DFT results

optB88-vdW//rev-vdW-DF2 run on Ru(PhEt)(chd) adsorbed on Ru(0001) precovered with 10.1 H per nm², 1.59 nm² cell, PhEt: ethylbenzene, chd: 1,3-cyclohexadiene (remark: the same calculation in rev-vdW-DF2 missed its lab check on clean surfaces; the search may have missed a lower arrangement of the layer) finished: adsorption energy (negative values indicate binding) = -1.52 eV, coverage-induced change in adsorption energy from the clean surface (positive if weaker) = 0.32 eV